{"compound": "IrVSb", "space_group": "F-43m, #216", "method": "r²SCAN", "net magnetic moment [μB/atom]": 0.00}